a-SiO2 terminated by OSi(CH3)3 (2.1 nm⁻²) and OH (2.1 nm⁻²), C atom (in C3H6O; bonded to O and 2 C, and to C of the surface) of reacted acetone (turned into C4H9O (with CH3 from the slab, on Si)), coverage = 0.69/nm2 by r²SCAN on r²SCAN+rVV10 geometries (remark: one small patch, and a learned potential made the glass; the surface is metastable, as it has a lower form; other products may be lower) => Bader atomic charge q(C) in the electronic ground state 0.57 e, QTAIM charge of C in the presence of the core hole, including the hole's charge -0.54 e, ΔN_Bader of the adsorbate (core-hole state minus ground state, overestimates charge transfer) 0.64
4H-SiC(0001) with each outermost Si capped by one OH, C atom (bonded to H, O and 2 C) of intact adsorbed AlMe2(OiPr), coverage = 1.02/nm2 by r²SCAN on r²SCAN+rVV10 geometries (remark: an idealized termination) => Bader atomic charge q(C) in the electronic ground state 0.51 e, QTAIM charge of C in the presence of the core hole, including the hole's charge -0.57 e, ΔN_Bader of the adsorbate (core-hole state minus ground state, overestimates charge transfer) 0.09
amorphous Si3N4 with 4.3 NH2 and 4.3 NH per nm², C atom (in C11H20O2; bonded to H and 2 C) of reacted 2,2,6,6-tetramethyl-3,5-heptanedione (enol) (inserted into a surface Si-N bond), coverage 0.43 per nm² by r²SCAN on r²SCAN+rVV10 geometries (remark: one small patch, and a learned potential made the glass; the surface is metastable, as it has a lower form; other products may be lower) => Bader atomic charge q(C) in the electronic ground state -0.04 e, QTAIM charge of C in the presence of the core hole, including the hole's charge -1.23 e, ΔN_Bader of the adsorbate (core-hole state minus ground state, overestimates charge transfer) 0.19